Relaxed structures from a DFT study of randomly placed Ga atoms on Al sites in NiAl (Pm-3m); 6.1 per 100 lattice sites, or 12% of the Al sites

They can include metastable forms, forms that only their symmetry keeps from distorting, and reference structures, such as a clean host or a free molecule. Many lattices were held, and may come from another functional. Learned potentials proposed many of the starting structures, and made any amorphous part.

A periodic cell (93 Al, 13 Ga and 106 Ni atoms), relaxed in PBEsol with the lattice free:
212
Lattice="-0.0011 -11.469 5.7237 2.8655 -5.7322 -11.4433 14.3298 2.868 2.8606" pbc="T T T"
Ga 4.298 -7.166 -10.014
Ni 2.862 -8.602 -8.581
Ni 5.729 -8.595 -8.577
Ni 2.866 -5.732 -8.578
Ni 5.734 -5.729 -8.582
Ni 8.599 -5.731 -8.585
Ni 11.465 -5.73 -8.581
Ga 4.298 -12.899 -7.152
Al 4.3 -10.026 -7.153
Al 7.164 -7.165 -7.152
Al 10.03 -7.163 -7.151
Al 4.302 -4.296 -7.151
Al 7.164 -4.3 -7.161
Al 10.028 -4.297 -7.151
Al 15.754 -4.306 -7.152
Al 7.163 -10.031 -7.145
Al 4.298 -7.163 -7.146
Al 12.896 -7.164 -7.149
Al 12.895 -4.298 -7.149
Ni 2.864 -14.333 -5.72
Ni 5.729 -14.337 -5.721
Ni 2.863 -11.463 -5.721
Ni 5.731 -11.46 -5.721
Ni 8.596 -11.461 -5.721
Ni 11.464 -11.463 -5.719
Ni 2.866 -8.599 -5.722
Ni 5.73 -8.6 -5.721
Ni 8.597 -8.6 -5.722
Ni 11.461 -8.599 -5.722
Ni 14.326 -8.6 -5.718
Ni 2.865 -5.734 -5.722
Ni 5.728 -5.738 -5.725
Ni 8.6 -5.738 -5.725
Ni 11.463 -5.732 -5.72
Ni 14.328 -5.734 -5.72
Ni 2.864 -2.869 -5.722
Ni 5.733 -2.865 -5.721
Ni 8.595 -2.868 -5.72
Ni 11.463 -2.867 -5.722
Ni 14.327 -2.866 -5.721
Al 4.306 -15.759 -4.287
Al 7.164 -15.772 -4.294
Al 4.29 -12.897 -4.282
Ga 7.163 -12.899 -4.29
Al 10.037 -12.9 -4.282
Al 12.897 -12.899 -4.288
Al 4.298 -10.033 -4.29
Al 7.164 -10.028 -4.289
Al 10.029 -10.033 -4.297
Al 12.893 -10.035 -4.289
Al 15.754 -10.033 -4.289
Al 4.298 -7.167 -4.291
Al 7.164 -7.177 -4.29
Al 10.03 -7.167 -4.289
Al 12.895 -7.167 -4.289
Al 15.763 -7.165 -4.292
Al 1.432 -4.303 -4.288
Al 4.291 -4.301 -4.294
Ga 7.164 -4.318 -4.291
Al 10.038 -4.301 -4.291
Al 12.899 -4.297 -4.292
Al 15.763 -4.298 -4.293
Al 10.038 -1.433 -4.298
Al 12.895 -1.43 -4.291
Al 15.763 -1.432 -4.285
Ni 2.868 -14.331 -2.854
Ni 5.729 -14.334 -2.857
Ni 8.597 -14.338 -2.86
Ni 11.461 -14.335 -2.858
Ni 14.326 -14.336 -2.859
Ni 2.863 -11.466 -2.859
Ni 5.726 -11.465 -2.854
Ni 8.596 -11.467 -2.859
Ni 11.464 -11.47 -2.86
Ni 14.327 -11.465 -2.861
Ni 2.864 -8.601 -2.861
Ni 5.729 -8.602 -2.859
Ni 8.595 -8.599 -2.861
Ni 11.465 -8.598 -2.861
Ni 14.328 -8.599 -2.862
Ni 2.867 -5.734 -2.86
Ni 5.727 -5.739 -2.858
Ni 8.599 -5.739 -2.857
Ni 11.465 -5.733 -2.861
Ni 14.33 -5.732 -2.862
Ni 2.864 -2.87 -2.862
Ni 5.731 -2.867 -2.862
Ni 8.593 -2.874 -2.866
Ni 11.469 -2.872 -2.866
Ni 14.331 -2.866 -2.862
Al 4.297 -12.901 -1.423
Al 7.164 -12.9 -1.428
Al 10.025 -12.911 -1.426
Al 12.887 -12.901 -1.428
Ga 15.764 -12.898 -1.429
Al 1.431 -10.033 -1.436
Al 4.296 -10.036 -1.427
Al 7.156 -10.033 -1.427
Ga 10.03 -10.035 -1.431
Al 12.905 -10.033 -1.429
Al 15.762 -10.024 -1.429
Al 1.434 -7.166 -1.429
Al 4.297 -7.168 -1.435
Al 7.162 -7.166 -1.429
Al 10.031 -7.16 -1.429
Al 12.897 -7.166 -1.43
Al 15.763 -7.165 -1.433
Al 1.434 -4.303 -1.428
Al 4.3 -4.298 -1.438
Al 7.162 -4.303 -1.42
Al 10.029 -4.308 -1.432
Al 12.897 -4.299 -1.431
Al 15.763 -4.298 -1.431
Ga 10.029 -1.453 -1.433
Al 1.431 -1.437 -1.437
Al 4.297 -1.434 -1.433
Al 7.158 -1.437 -1.423
Al 12.904 -1.434 -1.431
Ni 2.864 -11.471 0.001
Ni 5.728 -11.465 0.001
Ni 8.599 -11.464 0.001
Ni 11.464 -11.469 0.003
Ni 14.326 -11.465 0.004
Ni 2.863 -8.605 -0.005
Ni 5.733 -8.605 -0.002
Ni 8.597 -8.597 0.001
Ni 11.467 -8.599 0.003
Ni 14.329 -8.598 0.001
Ni 2.867 -5.733 0
Ni 5.73 -5.734 0.002
Ni 8.598 -5.734 0.001
Ni 11.465 -5.733 0
Ni 14.33 -5.732 -0.001
Ni 2.866 -2.865 -0.007
Ni 5.735 -2.863 -0.001
Ni 8.595 -2.874 0.005
Ni 11.466 -2.872 0.002
Ni 14.329 -2.867 0.002
Ni 2.866 0 -0.002
Ni 5.732 -0.001 -0.002
Ni 8.599 0 -0.001
Ni 11.463 0 -0.001
Ni 14.329 -0.002 0
Al 1.43 -12.912 1.43
Al 4.289 -12.904 1.433
Ga 7.168 -12.881 1.437
Ga 1.43 -10.034 1.433
Al 4.305 -10.045 1.434
Al 7.169 -10.024 1.434
Al 10.03 -10.032 1.434
Al 12.895 -10.035 1.434
Al 15.761 -10.033 1.432
Al 1.425 -7.161 1.424
Ga 4.297 -7.185 1.432
Al 7.173 -7.166 1.424
Al 10.033 -7.166 1.432
Al 12.896 -7.167 1.431
Al 1.424 -4.306 1.43
Ga 4.298 -4.283 1.433
Al 7.173 -4.299 1.433
Al 10.032 -4.301 1.432
Al 12.897 -4.299 1.431
Al 4.307 -1.424 1.43
Al 7.17 -1.431 1.43
Al 10.03 -1.433 1.437
Al 12.894 -1.431 1.43
Al 7.167 1.432 1.428
Al 10.031 1.437 1.438
Al 12.895 1.434 1.428
Ni 2.863 -11.473 2.863
Ni 5.727 -11.467 2.867
Ni 8.603 -11.462 2.869
Ni 11.463 -11.469 2.864
Ni 14.328 -11.47 2.862
Ni 2.865 -8.608 2.867
Ni 5.733 -8.609 2.863
Ni 8.597 -8.595 2.858
Ni 11.468 -8.595 2.86
Ni 14.327 -8.602 2.858
Ni 2.866 -5.73 2.858
Ni 5.729 -5.73 2.858
Ni 8.601 -5.731 2.86
Ni 11.465 -5.731 2.861
Ni 14.326 -5.729 2.858
Ni 5.737 -2.86 2.865
Ni 8.599 -2.865 2.863
Ni 11.462 -2.866 2.861
Ni 14.327 -2.866 2.86
Ni 11.461 0 2.861
Ni 14.324 -0.004 2.857
Ni 14.329 2.866 2.856
Al 1.431 -10.042 4.302
Al 4.295 -10.037 4.294
Al 7.156 -10.041 4.293
Ga 10.031 -10.015 4.295
Al 12.904 -10.034 4.293
Al 4.298 -7.168 4.291
Ga 7.163 -7.165 4.291
Al 10.037 -7.155 4.293
Al 12.892 -7.165 4.292
Al 7.162 -4.294 4.29
Al 10.03 -4.298 4.293
Al 12.895 -4.299 4.293
Al 12.894 -1.436 4.293
Ni 5.731 -8.607 5.721
Ni 8.596 -8.597 5.73
Ni 11.468 -8.595 5.725
Ni 14.327 -8.605 5.724
Ni 11.464 -5.732 5.723
Ni 14.323 -5.732 5.724
Ni 14.326 -2.865 5.72
Al 12.896 -7.168 7.147

A periodic cell (93 Al, 13 Ga and 106 Ni atoms), relaxed in PBEsol with the lattice free:
212
Lattice="-2.859 5.7206 -11.4355 2.8612 -11.4384 -5.7169 -14.334 -2.8693 0.0053" pbc="T T T"
Al -12.898 -7.156 -15.726
Al -10.032 -7.152 -15.722
Al -4.299 -7.151 -15.721
Al -7.165 -7.142 -15.735
Al -7.163 -4.287 -15.711
Al -4.296 -4.299 -15.713
Al -1.431 -4.287 -15.719
Ni -11.467 -8.587 -14.291
Ni -8.602 -8.583 -14.295
Ni -14.331 -5.726 -14.289
Ni -11.463 -5.726 -14.29
Ni -8.597 -5.722 -14.293
Ni -5.731 -5.721 -14.294
Ni -2.866 -5.722 -14.291
Ni -0.002 -5.719 -14.294
Ni -14.329 -2.868 -14.287
Ni -11.464 -2.866 -14.289
Ni -8.598 -2.864 -14.291
Ni -5.728 -2.861 -14.292
Ni -2.866 -2.859 -14.293
Al -12.9 -10.025 -12.858
Al -10.034 -10.015 -12.86
Ga -12.901 -7.156 -12.858
Al -10.03 -7.158 -12.87
Ga -7.164 -7.153 -12.862
Al -4.292 -7.154 -12.863
Al -1.431 -7.149 -12.862
Al -12.895 -4.291 -12.858
Al -10.03 -4.303 -12.858
Al -7.163 -4.285 -12.861
Al -4.301 -4.299 -12.86
Al -1.443 -4.287 -12.864
Al -15.764 -1.44 -12.86
Al -12.904 -1.442 -12.858
Ga -10.03 -1.433 -12.86
Al -7.162 -1.438 -12.863
Al -1.422 -1.429 -12.863
Ga -7.157 1.424 -12.867
Al -4.286 1.438 -12.866
Ga -4.294 -1.43 -12.846
Ni -11.468 -8.591 -11.431
Ni -8.599 -8.59 -11.432
Ni -5.733 -8.585 -11.431
Ni -2.867 -8.581 -11.433
Ni 0 -8.579 -11.435
Ni -14.336 -5.726 -11.427
Ni -11.464 -5.723 -11.431
Ni -8.597 -5.722 -11.432
Ni -5.73 -5.723 -11.429
Ni -2.868 -5.722 -11.434
Ni -0.002 -5.72 -11.433
Ni -14.331 -2.868 -11.43
Ni -11.465 -2.867 -11.429
Ni -8.595 -2.864 -11.43
Ni -5.734 -2.864 -11.428
Ni -2.864 -2.863 -11.429
Ni -14.334 -0.009 -11.427
Ni -11.466 -0.007 -11.427
Ni -8.591 -0.005 -11.431
Ni -5.728 0.001 -11.428
Ni -2.858 0.004 -11.43
Ni -14.331 2.854 -11.429
Ni -11.46 2.86 -11.433
Ni -8.592 2.861 -11.436
Ni -5.724 2.859 -11.432
Ni -2.862 2.86 -11.435
Al -12.902 -10.017 -10.001
Al -10.036 -10.022 -10.005
Al -7.17 -10.014 -10.008
Al -4.305 -10.011 -10.012
Al -12.908 -7.157 -9.993
Ga -10.033 -7.155 -10.003
Al -7.157 -7.155 -9.993
Al -4.299 -7.155 -10
Al -1.434 -7.148 -10.006
Al -12.898 -4.296 -10.002
Al -10.031 -4.29 -10.004
Al -7.165 -4.292 -10.004
Al -4.301 -4.292 -10.003
Al -1.435 -4.289 -10.005
Al -12.897 -1.437 -10.001
Al -10.029 -1.439 -9.996
Al -7.163 -1.432 -10.003
Al -4.298 -1.429 -9.995
Al -1.43 -1.43 -10.005
Al -15.764 1.422 -9.999
Al -12.904 1.425 -9.993
Ga -10.027 1.426 -10.005
Al -7.153 1.427 -9.996
Al -4.293 1.429 -10.003
Al -1.429 1.431 -10.006
Al -4.294 4.289 -10.004
Ni -11.469 -11.447 -8.574
Ni -8.611 -11.448 -8.576
Ni -5.743 -11.443 -8.573
Ni -11.471 -8.588 -8.571
Ni -8.608 -8.582 -8.575
Ni -5.737 -8.583 -8.572
Ni -2.867 -8.58 -8.577
Ni 0.005 -8.575 -8.582
Ni -11.468 -5.726 -8.571
Ni -8.597 -5.722 -8.571
Ni -5.733 -5.721 -8.573
Ni -2.868 -5.719 -8.575
Ni -0.002 -5.717 -8.577
Ni -14.331 -2.869 -8.572
Ni -11.464 -2.867 -8.574
Ni -8.598 -2.864 -8.574
Ni -5.733 -2.861 -8.573
Ni -2.866 -2.859 -8.575
Ni 0.001 -2.859 -8.576
Ni -14.331 -0.009 -8.571
Ni -11.465 -0.008 -8.572
Ni -8.594 -0.005 -8.572
Ni -5.73 -0.002 -8.573
Ni -2.863 -0.002 -8.574
Ni -8.59 2.856 -8.576
Ni -5.726 2.857 -8.574
Ni -2.861 2.858 -8.575
Al -1.433 -7.142 -7.158
Al -10.037 -12.877 -7.143
Al -10.05 -10.016 -7.142
Ga -7.194 -10.011 -7.144
Ga -4.302 -10.014 -7.145
Ga -1.414 -10.009 -7.147
Al 1.442 -10.009 -7.147
Al -12.901 -7.158 -7.14
Al -10.036 -7.155 -7.135
Al -7.17 -7.146 -7.144
Al -4.303 -7.144 -7.145
Al 1.432 -7.147 -7.149
Al -12.897 -4.299 -7.144
Al -10.033 -4.296 -7.146
Al -7.167 -4.291 -7.143
Al -4.3 -4.289 -7.145
Al -1.434 -4.287 -7.145
Al -12.896 -1.437 -7.145
Al -10.031 -1.437 -7.143
Al -7.166 -1.432 -7.144
Al -4.299 -1.431 -7.15
Al -1.431 -1.43 -7.145
Al -10.03 1.418 -7.138
Al -7.162 1.426 -7.143
Al -4.296 1.428 -7.146
Al -1.43 1.427 -7.145
Ni -11.471 -11.448 -5.712
Ni -8.611 -11.447 -5.71
Ni -5.742 -11.44 -5.715
Ni -2.868 -11.44 -5.715
Ni 0.001 -11.443 -5.711
Ni -11.47 -8.586 -5.71
Ni -8.61 -8.582 -5.709
Ni -5.742 -8.584 -5.715
Ni -2.87 -8.585 -5.722
Ni 0.008 -8.579 -5.718
Ni -11.467 -5.727 -5.713
Ni -8.603 -5.724 -5.715
Ni -5.736 -5.723 -5.716
Ni -2.871 -5.719 -5.722
Ni 0.002 -5.717 -5.721
Ni -14.329 -2.87 -5.715
Ni -11.465 -2.868 -5.715
Ni -8.601 -2.864 -5.714
Ni -5.736 -2.863 -5.715
Ni -2.865 -2.862 -5.716
Ni 0.003 -2.858 -5.717
Ni -14.329 -0.011 -5.715
Ni -11.464 -0.008 -5.715
Ni -8.599 -0.006 -5.714
Ni -5.734 -0.002 -5.716
Ni -2.863 0 -5.718
Al -10.036 -10.015 -4.28
Al -7.173 -10.016 -4.274
Al -12.903 -7.159 -4.28
Al -10.037 -7.157 -4.281
Al -7.172 -7.154 -4.293
Al -4.312 -7.159 -4.291
Ga -1.437 -7.152 -4.306
Al 1.44 -7.151 -4.287
Al -12.897 -4.298 -4.283
Al -10.034 -4.297 -4.291
Al -7.169 -4.294 -4.287
Al -4.3 -4.304 -4.293
Al -1.433 -4.283 -4.289
Al -12.897 -1.441 -4.284
Al -10.035 -1.435 -4.283
Al -7.176 -1.433 -4.28
Ga -4.3 -1.431 -4.284
Al -1.423 -1.429 -4.287
Al -4.296 1.436 -4.295
Al -1.428 1.43 -4.29
Ni -11.473 -5.73 -2.855
Ni -8.604 -5.726 -2.86
Ni -5.737 -5.727 -2.864
Ni -2.864 -5.728 -2.865
Ni -0.002 -5.722 -2.86
Ni -14.331 -2.869 -2.854
Ni -11.468 -2.867 -2.855
Ni -8.602 -2.864 -2.857
Ni -5.737 -2.865 -2.859
Ni -2.863 -2.862 -2.86
Ni 0 -2.858 -2.859
Ni -5.732 -0.001 -2.858
Ni -2.857 -0.001 -2.86
Al -12.91 -4.298 -1.423
Ga -10.037 -4.298 -1.424
Al -7.167 -4.288 -1.435
Al -10.034 -1.436 -1.424
Al -7.167 -1.441 -1.429
Al -4.299 -1.433 -1.42
Al -1.434 -1.43 -1.429
Ni -0.001 0 0.001

A periodic cell (93 Al, 13 Ga and 106 Ni atoms), relaxed in PBEsol with the lattice free:
212
Lattice="-0.0004 -5.7345 11.4413 -8.6016 8.5982 5.7192 -11.4707 -8.6004 -2.8592" pbc="T T T"
Al -12.908 -7.178 -1.432
Al -10.045 -7.167 -1.42
Ni -11.467 -8.602 0.001
Ni -14.343 -5.733 0.002
Ni -11.463 -5.73 -0.001
Ni -8.603 -5.73 0.002
Ni -8.607 -2.869 0.001
Ni -5.729 -2.862 -0.005
Ni -0.003 -0.003 0.003
Al -10.025 -7.165 1.432
Ga -12.886 -7.149 1.431
Al -15.773 -4.29 1.431
Al -12.906 -4.289 1.439
Al -10.036 -4.3 1.429
Al -7.166 -4.297 1.426
Al -4.302 -4.299 1.434
Al -12.907 -1.431 1.431
Al -10.039 -1.438 1.428
Al -7.165 -1.435 1.436
Al -4.297 -1.433 1.433
Al -1.435 -1.435 1.426
Al -4.3 1.427 1.426
Ni -11.464 -8.599 2.86
Ni -8.6 -8.599 2.864
Ni -14.338 -5.73 2.862
Ni -11.465 -5.726 2.866
Ni -8.601 -5.732 2.861
Ni -5.735 -5.734 2.859
Ni -17.206 -2.869 2.86
Ni -14.34 -2.866 2.861
Ni -11.471 -2.868 2.861
Ni -8.602 -2.868 2.859
Ni -5.739 -2.875 2.856
Ni -2.869 -2.875 2.86
Ni -17.207 -0.007 2.859
Ni -14.336 -0.005 2.857
Ni -11.469 -0.006 2.859
Ni -8.604 -0.007 2.859
Ni -5.74 -0.005 2.86
Ni -2.867 -0.004 2.869
Ni -8.598 2.857 2.861
Ni -5.741 2.867 2.855
Al -12.904 -10.03 4.293
Al -10.038 -10.032 4.29
Al -12.907 -7.169 4.295
Al -10.038 -7.167 4.291
Al -7.168 -7.165 4.293
Al -15.771 -4.306 4.289
Al -12.907 -4.302 4.292
Al -10.038 -4.3 4.292
Al -7.169 -4.301 4.292
Al -4.302 -4.314 4.287
Ga -4.319 -1.454 4.293
Ga -1.416 -1.453 4.291
Al -18.64 -1.434 4.292
Al -15.773 -1.441 4.289
Al -12.905 -1.437 4.29
Al -10.038 -1.436 4.291
Al -7.179 -1.438 4.294
Ga -15.772 1.431 4.289
Al -12.895 1.42 4.289
Al -10.035 1.429 4.29
Al -7.181 1.43 4.289
Ga -4.318 1.448 4.29
Ga -12.9 4.283 4.287
Al -10.025 4.296 4.297
Al -7.168 4.297 4.287
Ni -11.47 -11.461 5.719
Ni -14.338 -8.602 5.721
Ni -11.473 -8.6 5.721
Ni -8.605 -8.598 5.722
Ni -14.339 -5.738 5.722
Ni -11.474 -5.736 5.721
Ni -8.606 -5.734 5.722
Ni -5.738 -5.739 5.721
Ni -17.203 -2.87 5.718
Ni -14.34 -2.87 5.719
Ni -11.472 -2.869 5.721
Ni -8.605 -2.871 5.722
Ni -5.744 -2.875 5.727
Ni -2.864 -2.871 5.72
Ni -17.204 -0.003 5.721
Ni -14.335 -0.005 5.72
Ni -11.47 -0.004 5.72
Ni -8.604 -0.004 5.72
Ni -5.742 -0.002 5.723
Ni -2.867 0.001 5.711
Ni -14.337 2.862 5.723
Ni -11.466 2.861 5.722
Ni -8.601 2.864 5.722
Ni -5.742 2.869 5.724
Ni -11.463 5.731 5.72
Ni -8.6 5.73 5.721
Al -12.906 -10.036 7.145
Al -7.171 -7.169 7.147
Al -4.308 -7.175 7.145
Al -1.423 -4.287 7.148
Al -18.624 -1.434 7.148
Al -12.906 -1.433 7.149
Al -10.037 -1.436 7.149
Al -12.903 1.431 7.15
Al -10.036 1.431 7.147
Al -7.167 1.429 7.15
Al -10.038 -10.024 7.154
Al -15.77 -7.171 7.154
Al -12.906 -7.169 7.154
Al -10.041 -7.166 7.153
Al -15.771 -4.301 7.15
Al -12.906 -4.301 7.151
Al -10.041 -4.301 7.152
Al -7.178 -4.303 7.154
Ga -4.301 -4.301 7.152
Al -15.769 -1.433 7.15
Al -7.168 -1.435 7.151
Al -4.299 -1.424 7.155
Al -15.768 1.433 7.157
Al -4.3 1.431 7.155
Al -10.037 4.299 7.153
Al -7.167 4.297 7.15
Ni -11.474 -11.468 8.583
Ni -8.604 -11.462 8.581
Ni -14.34 -8.602 8.583
Ni -11.474 -8.6 8.581
Ni -8.611 -8.601 8.58
Ni -5.734 -8.599 8.583
Ni -17.203 -5.737 8.578
Ni -14.339 -5.733 8.581
Ni -11.476 -5.732 8.581
Ni -8.611 -5.731 8.579
Ni -5.739 -5.734 8.581
Ni -2.86 -5.721 8.577
Ni -20.062 -2.873 8.58
Ni -17.203 -2.867 8.579
Ni -14.339 -2.866 8.581
Ni -11.473 -2.866 8.579
Ni -8.604 -2.868 8.581
Ni -5.738 -2.864 8.583
Ni -2.865 -2.861 8.579
Ni -14.338 -0.001 8.582
Ni -11.469 -0.003 8.578
Ni -8.602 -0.003 8.579
Ni -5.734 -0.002 8.582
Ni -11.47 2.86 8.579
Ni -8.601 2.861 8.578
Ni -5.733 2.862 8.58
Ni -8.595 5.724 8.576
Ga -12.906 -10.038 10.015
Al -10.031 -10.034 10.012
Al -7.175 -10.034 10.01
Al -15.771 -7.167 10.013
Al -12.909 -7.159 10.012
Al -10.051 -7.168 10.011
Ga -7.184 -7.165 10.01
Ga -4.278 -7.152 10.005
Al -18.635 -4.301 10.002
Al -15.773 -4.3 10.009
Al -12.906 -4.297 10.012
Al -10.039 -4.302 10.011
Al -7.17 -4.294 10.011
Al -4.3 -4.289 10.016
Al -1.44 -4.299 10.009
Al -15.773 -1.435 10.013
Al -12.902 -1.433 10.011
Al -10.036 -1.436 10.004
Al -7.169 -1.434 10.013
Al -4.301 -1.434 10.014
Al -12.902 1.428 10.012
Al -10.036 1.428 10.004
Al -7.169 1.429 10.012
Al -10.034 4.285 10.01
Al -7.166 4.296 10.008
Ni -14.341 -8.598 11.444
Ni -11.474 -8.599 11.443
Ni -17.203 -5.736 11.439
Ni -14.339 -5.731 11.44
Ni -11.474 -5.735 11.441
Ni -8.608 -5.735 11.444
Ni -5.731 -5.734 11.44
Ni -2.861 -5.731 11.444
Ni -17.204 -2.865 11.44
Ni -14.339 -2.866 11.44
Ni -11.473 -2.873 11.438
Ni -8.599 -2.875 11.438
Ni -5.735 -2.87 11.442
Ni -2.87 -2.872 11.442
Ni -14.339 -0.003 11.441
Ni -11.469 -0.005 11.441
Ni -8.602 -0.003 11.442
Ni -5.734 -0.003 11.442
Ni -11.469 2.862 11.436
Ni -8.597 2.867 11.436
Al -15.772 -7.167 12.87
Ga -18.64 -4.301 12.873
Al -15.764 -4.3 12.865
Al -12.903 -4.302 12.871
Al -10.037 -4.315 12.871
Al -7.166 -4.308 12.87
Ga -10.036 -1.453 12.872
Al -15.772 -1.432 12.875
Al -12.913 -1.438 12.866
Al -7.162 -1.438 12.871
Al -4.307 -1.438 12.873
Ga -10.034 1.447 12.873
Al -7.159 1.432 12.87
Ni -14.339 -2.873 14.295
Ni -11.468 -2.881 14.301
Ni -11.464 -0.007 14.297
Ni -8.599 -0.004 14.3
Ni -5.734 -0.003 14.299
Ni -8.595 2.869 14.3
Al -10.023 1.432 15.734
Al -7.167 1.422 15.73
